Simulation summary

Q: What does MACE-MPA-0 (machine-learned potential) give for Fe3Al [Pm-3m] (at 12 GPa)?
A: The enthalpy relative to the Fm-3m structure is 10.82 meV/atom.

Q: What does DFT (PBE) give for Pb2ZrSnO6 [R3m, No. 160] (at 7.5 GPa) (remark: doubtful: it includes the strain energy of another functional's geometry)?
A: The enthalpy relative to the Fm-3m structure is -18.02 meV/atom.